Simulation summary

With DFT-LDA, we obtain for Cd$_{3}$B$_{2}$Ge$_{3}$C$_{2}$ (P$\bar{6}$m2, hexagonal) a mean density of states in a window of roughly ±0.2 eV centred on E$_{F}$ of 0.342 states/eV per atom. Calculations on an atomically thin sheet of Y$_{2}$C$_{2}$IBr (uniaxial Δa/a$_{0}$ = +2%, with a the shortest lattice vector) with GGA-PBE yield a mean density of states in a window of roughly ±0.2 eV centred on E$_{F}$ of 0.305 states/eV per atom, a strain energy of 2.179 meV/atom and an in-plane uniaxial stress (+ tensile, − compressive) of 1.862 N/m. Calculations on Cu$_{2}$MnPtS$_{4}$ (I$\bar{4}$2m, tetragonal) with GGA-PBE yield a mean density of states in a window of roughly ±0.2 eV centred on E$_{F}$ of 0.715 states/eV per atom, a spin polarization around the Fermi energy of 6.75 % and a max. atomic spin moment m$_{s}$ of 2.904 μ_B. Calculations on Ag$_{3}$Sb (Pm$\bar{3}$m, cubic) with GGA-PBEsol yield a mean density of states in a window of roughly ±0.2 eV centred on E$_{F}$ of 0.272 states/eV per atom, an average Fermi velocity of 11.16 10⁵ m/s, a G$_{H}$ of 25.87 GPa, a Young's modulus E in the Hill approximation of 71.58 GPa, a C$_{11}$ of 135.2 GPa and a C$_{12}$ of 85.57 GPa.